Simulation summary

Fe3Ni4Al8 [Pm-3m] / r2SCAN / E_form -0.48 eV atom⁻¹
Al3Si2AsS2 [P3m1], (11-20) face / r2SCAN / surface energy γ 0.85 J/m2
Sc4Rh3Sn [P4/mmm] / r2SCAN / modulus of rigidity 44 GPa / Young's modulus 118 GPa
CsBaMnCrN4 [Pbcm] / r2SCAN (remark: the magnetic order is undecided) / maximum local magnetic moment 1.17 μB / μ_0M_s 0.04 T / Fermi-level spin polarization magnitude 43 % / energy by which FM order is favored over the best competing order -141 meV per magnetic atom
Li7TaO6 [R3] / DD-r2SCANH with spin-orbit coupling / energy by which the lowest direct gap exceeds the band gap with the DD-r2SCANH functional 0.22 eV
Li3YIn2S6 [C2/m], (131) face, atoms: as cut, against: water / HSE06, as a correction to r2SCAN+rVV10 / HSE06 ionisation potential (IP) 5.48 eV / E_vac − EC (HSE06) 2.60 eV
AlHf3N5 [P-31m] / r2SCAN / ρ 7.39 g/cm^3 / ΔE vs. competing phases 371 meV per atom / E_coh 6.63 eV atom⁻¹
Co3Ni2Al5 [R-3m] / r2SCAN / modulus of rigidity 113 GPa / Young's modulus 278 GPa